DFT results

## cubic SiN₂(110) surface (space group Pa3̄), t_film = 9.4 Å
BEEF-vdW results
calculated minimum direct energy gap: 1.004 eV

## rhombohedral Cd₂Zn₃S₂Te₃(112̄0) surface (space group R3m), t_film = 4.2 Å
r2SCAN results
calculated minimum direct energy gap: 2.665 eV

## tetragonal NaBeP (space group P4/nmm)
N12-SX results
calculated minimum direct energy gap: 2.159 eV

## monoclinic HfTiSSe₃ (space group C2/m)
HSE06+D3 results
calculated minimum direct energy gap: 0.647 eV